{"formula": "Pt3Ni4", "sg": "R3", "xc": "EAM (force field)", "remark": "without LO-TO splitting", "top optical phonon [cm⁻¹]": 255}